Simulation summary

Compound & Method & Nearest surface Cu distance from adsorbate Al [Å] & Nearest surface Cu distance from adsorbate Cl [Å] & Al–C bond length in the adsorbate [Å] & Al–Cl bond length in the adsorbate [Å] \\
\hline
Al(CH3)2Cl adsorbed on Cu(111) & rev-vdW-DF2 & 2.67 & 2.41 & 1.98 & 2.28 \\